Computed values

Formula & Case & Functional & Remark & Energetically favored charge state for a Fermi energy at the top of the bixbyite In2O3 valence band [e] & Energetically favored defect charge for a Fermi energy at the bottom of the bixbyite In2O3 conduction band [e] \\
\hline
substitutional C on the O site near the amorphous Al2O3/bixbyite In2O3(001) interface & depth into In2O3 (bixbyite) from interface 1: 6.2 Å & r2SCAN & one site in one model; shallow levels aren't counted; a nearby site is lower; a lower state of another sort isn't counted; includes a wider rearrangement of the stack; its depth differs with its charge & 6 & 2 \\